Computed values

When monoclinic Ca5B3O9F (space group Cm) is calculated with r2SCAN meta-GGA, the position of the strongest Raman peak is 943 cm^-1, the strongest Raman peak area as % of total spectral area is 13, the absolute Raman efficiency of the dominant peak is 9.0 ×10⁻⁹ per cm per sr, the sum of the scattering efficiencies of all Raman lines is 67 ×10⁻⁹ per cm per sr and the Tr(ε∞)/3 is 2.79.